Calculated properties

[DFT (r2SCAN)] CdCr2B2O7 in Pmn21: maximum site-projected spin moment = 2.900 μB
[DFT (r2SCAN)] FeCrP2O8 in P2_1/m: maximum site-projected spin moment = 4.160 μB